First-principles data

a-InGaZnO4, 96 O atoms, defect-free, melt-quenched sample 7 | LAK on r2SCAN geometries (remark: such values missed their lab check; a learned potential made the glass) | average magnitude of the ¹⁷O quadrupole coupling constant C_Q over all O atoms: 3.30 MHz | ⟨abs(C_Q)⟩ of ¹⁷O over the 42 sites with 3 metal–O bonds each: 4.31 MHz | ⟨abs(C_Q)⟩ of ¹⁷O over the 54 sites with 4 metal–O bonds each: 2.52 MHz